Computed values

revTPSS gives cubic SrVO₃ (applied [110]–[001] shear of +2.25%) a calculated energy gap of 0.00 eV.
HSE predicts that FeHgO (C2/m) (ISPIN = 1) has a calculated energy gap of 0.00 eV.
PBEsol+DMFT predicts that Co₂PtNi (Pmmm) has a calculated energy gap of 0.00 eV.
r2SCAN+D3(BJ) gives SiF₄ (C2/c) ((001) biaxial strain, ε_∥ = +2%, ε_⊥ = 0) a calculated energy gap of 8.90 eV.
GGA-PBEsol predicts that ordered Ba₀.₂₅Sr₀.₂₅Ca₀.₅ZnGe (C2/m) has a calculated energy gap of 0.00 eV.
PBEsol+SOC predicts that VRu (Imma) has a calculated energy gap of 0.00 eV. Experiment gives VRu (CsCl type, Pm-3m) a band gap of 0 eV (a metal, no gap).
PBEsol+DMFT predicts that IrPtNi3Al5 (P4mm) (-1.2% biaxial strain in the (001) plane) has a calculated energy gap of 0.00 eV.
GGA-PBEsol gives La₃Pd₄Ag₄ (Immm) (using the La₃Pd₄Zn₄ cell parameters) a calculated energy gap of 0.00 eV.
GGA-PBEsol predicts that PtAlIn (P4/nmm) (+2.25% uniaxial strain along [100], other dimensions held) has a calculated energy gap of 0.00 eV.
LAK predicts that Li₅NBr₂ (Immm) ((001) biaxial strain, ε_∥ = +3%, ε_⊥ = 0) has a calculated energy gap of 2.64 eV.
HSEsol gives Y3Pd2In3 (P-62m) (-1.6% biaxial strain in the (0001) plane) a calculated energy gap of 0.00 eV.
HSE predicts that NbCo₂Fe (P4/mmm) (remark: not the ground state) has a calculated energy gap of 0.00 eV.
r²SCAN predicts that PbCdSn2S4 (P2/m) has a calculated energy gap of 0.00 eV.
HSE gives MgMoN₂ (R3̄m) a calculated energy gap of 0.00 eV.
r²SCAN gives LaMnPtGe₂ (I4̄m2) ((001) biaxial strain, ε_∥ = -3%, ε_⊥ = 0) a calculated energy gap of 0.00 eV.
HSE06+D3(BJ) predicts that C₆H₅N₃OSe (P2₁) (6 GPa) has a calculated energy gap of 2.86 eV.